Crystal & Symmetry & Method & Result \\
\hline
GaZnLi & P6$_{3}$/mmc, No. 194 & r²SCAN & theoretical density 5.06 g/cm^3; atomisation energy per atom 2.20 eV/atom; N(E$_{F}$) 0.229 per eV per atom \\
Tl$_{3}$PO$_{3}$S & R$\bar{3}$, No. 148 & r2SCAN+rVV10 & theoretical density 7.29 g/cm^3; energy relative to the most stable decomposition products 78 meV/atom; atomisation energy per atom 4.12 eV/atom \\